| formula | system | method | remark | C_Q(¹¹⁵In) [MHz] |
|---|---|---|---|---|
| a-In-Ga-O (cation ratio In:Ga = 2:1) | In atom (bonded to 6 O at 2.05 to 2.32 Å), defect-free, quenched sample 6 | LAK on r2SCAN geometries | such values missed their lab check, which had only other elements; a learned potential made the glass; the sign means little, as η is near 1 | 283 |